formula; symmetry; system; method; remark; result
Y2InGaS6; P-6m2; -; DFT-PBE; doubtful: the gap is so narrow that the bands may be inverted; orientationally averaged effective hole mass (harmonic average) 0.690 m_e
ScGaO3; C2/m; -2% uniaxial deformation along [100]; DFT-PBE; doubtful; orientationally averaged effective hole mass (harmonic average) 1.323 m_e
B6N5As; R32; at p = 3 GPa; GFN1-xTB (tight binding); -; orientationally averaged effective hole mass (harmonic average) 0.697 m_e
InGa2P3; P6_3mc; -; DFT-PBE; -; "orientationally averaged effective hole mass (harmonic average) 0.209 m_e; Hill shear modulus 41.58 GPa; E_Hill 103.8 GPa; C11 126.6 GPa; C12 43.20 GPa"
Ca2BiNbO6; Amm2; -; DFT-PBE; doubtful; orientationally averaged effective hole mass (harmonic average) 2.022 m_e
TlGeI3; R3m; -; DFT (LDA); doubtful: the gap is so narrow that the bands may be inverted; orientationally averaged effective hole mass (harmonic average) 0.054 m_e
GeSc4Te7; P-3m1; +1.6% biaxial strain parallel to (0001); LAK; -; orientationally averaged effective hole mass (harmonic average) 0.519 m_e
ScSbO4; I-4; -; revPBE+D3(BJ)-ATM; doubtful; orientationally averaged effective hole mass (harmonic average) 6.081 m_e
Tl2CdTiTe4; I-42m; -; WC; -; orientationally averaged effective hole mass (harmonic average) 0.616 m_e
BaTiO2S; Pm; uniaxially strained by -2.4% along [010], zero transverse strain; DFT-r2SCAN; -; orientationally averaged effective hole mass (harmonic average) 0.679 m_e
SnSiO4; Cmmm; applied [001]–[010] shear of +2.25%; DFT-r2SCAN; -; "orientationally averaged effective hole mass (harmonic average) 1.373 m_e; E_strain 1.322 meV/atom; shearing stress 1.911 GPa"
PbZnTe2; P-4m2; -; DFT (LDA); doubtful: the gap is so narrow that the bands may be inverted; orientationally averaged effective hole mass (harmonic average) 0.394 m_e
Pb6S5Se; P-6m2; -; DFT-r2SCAN; -; orientationally averaged effective hole mass (harmonic average) 0.299 m_e
ZnCd2WN4; Pc; -0.75% biaxial strain parallel to (001); DFT-r2SCAN; -; "orientationally averaged effective hole mass (harmonic average) 1.295 m_e; E_strain 0.992 meV/atom; average in-plane stress (σ_xx + σ_yy)/2 (tensile > 0) -1.397 GPa"
Zn2SeTe; Pm; -2.25% biaxial strain parallel to (001); DFT-PBEsol; -; "orientationally averaged effective hole mass (harmonic average) 0.203 m_e; E_strain 10.30 meV/atom; average in-plane stress (σ_xx + σ_yy)/2 (tensile > 0) -2.823 GPa"
calcium carbodiimide; R-3m; -; DFT-PBEsol; -; orientationally averaged effective hole mass (harmonic average) 0.821 m_e